Calculated properties

With r2SCAN, we obtain for MgCdO2 in Cm an electronic dielectric constant of 3.92, an ε_ion of 3.86, an index of refraction (n) of 1.98, a birefringence of 0.011, a sub-bandgap reflectance of 0.108 and an electronic dipole polarizability of 6.53 Å³ per formula unit.